Compound & Case & Theory & 3D migration barrier [eV] & Highest transition-state energy among solute hops [eV] & Diffusion activation energy [eV] & Monovacancy formation energy [eV] & Solute-vacancy binding energy (positive = attractive) [eV] & measured \\
\hline
Au & migration of the Sn_{Au}–V_{Au} pair & r²SCAN & 0.52 & 0.35 & 0.75 & 0.46 & 0.23 & Au (Fm-3m): activation energy of diffusion 143 kJ/mol (for Sn, tracer diffusion) \\